| Formula | Space group | Case | Functional | Remark | Result |
|---|---|---|---|---|---|
| In4P2AsSb | P-4m2 | (001) in-plane biaxial strain of +1.5% | PBE+D3(BJ) | - | energy relative to the unstrained structure 2.832 meV/atom; ⟨σ_∥⟩ (tension positive) 1.030 GPa |
| PtNi3Ge4 | Pm | - | r2SCAN+rVV10 | - | E_form -0.3 eV per atom |
| ordered Al0.5Ga1.5O3 | R3 | (0001) in-plane biaxial strain of +1% | PBE+D3 | - | volume 10 Å³ per atom |
| Mg2Zn3O5 | Cm | +2.4% biaxial strain in the (001) plane, other dimensions held | rigid-ion Morse (force field) | - | energy relative to the unstrained structure 12.01 meV/atom; ⟨σ_∥⟩ (tension positive) 6.434 GPa |
| ordered InSb0.75P0.25 | P-43m | - | PBEsol | - | lowest Γ-point phonon frequency excluding acoustic modes (imaginary reported as negative) 42.76 cm-1 |
| AlVO4 | P-421m | - | SevenNet-0 (machine-learned potential) | - | volume 10 Å³ per atom |
| Zn2GaSc3O8 | R-3m | - | PBEsol | - | elastic tensor component C13 103.0 GPa; elastic tensor component C33 277.1 GPa; elastic tensor component C44 62.37 GPa; Poisson's ratio (Hill) 0.307; longitudinal sound speed in the polycrystalline material 7.401 km s⁻¹; v_t (polycrystal) 3.903 km s⁻¹ |
| NbMn2Ni | R-3m | - | PBE | - | net spin moment 1.0 Bohr magnetons per atom |
| PdCuP | P-62m | - | PET-OMat-S (machine-learned potential) | - | G_VRH 14.82 GPa; VRH-averaged elastic modulus E 42.97 GPa; elastic tensor component C11 180.1 GPa; elastic tensor component C12 128.5 GPa; elastic tensor component C13 125.3 GPa; elastic tensor component C33 171.8 GPa |
| Pb3Au2O5F2 | I4/mmm | - | SevenNet-l3i5 (machine-learned potential) | doubtful: it relaxed to a cell whose proportions differ from the given one's by over 8% | lowest Γ-point phonon frequency excluding acoustic modes (imaginary reported as negative) -249.2 cm-1 |
| ordered HgSe0.25Te0.75 | P3m1 | - | PBE | doubtful: it includes the strain energy of another functional's geometry | E_form -0.2 eV per atom |
| NbW6 | Fmmm | -3% uniaxial strain parallel to [100] | PBEsol | - | energy relative to the unstrained structure 20.13 meV/atom; stress along the uniaxial loading direction (positive for tension) -13.54 GPa |
| TaNbW2 | Pmmm | - | r2SCAN | - | near-Fermi-level density of states (DOS, window half-width ≈ 0.2 eV) 0.743 states/eV per atom; mean carrier speed at the Fermi energy 6.246 10⁵ m/s |
| GaTe | - | two-dimensional (2D) nanosheet | HSE06@PBE | - | computed minimum direct energy gap 2.504 eV |
| InAlNSb | Pm | (001) in-plane biaxial strain of -0.8% | PBE+D3(BJ) | - | longest N–neighbour distance in the first coordination sphere 1.925 Å; strain perpendicular to the (001) plane 2.414 % |
| Li3Ga | Fm-3m | - | PBE | - | volume 16 Å³ per atom |